homogeneous gas-phase protolytic reaction between In(CH₃)(OH)₂ and H₂O producing In(OH)₃ and CH₄; ωB97X-D3(BJ); length of the reacting In–C bond in the first reactant: 2.12 Å; In–C Mayer bond order in the first reactant (reacting bond): 1.08; Hirshfeld charge of In in the first reactant: 0.73 e; H–O bond length (reacting bond, second reactant): 0.96 Å; MBO of the reacting H–O bond in reactant 2: 1.00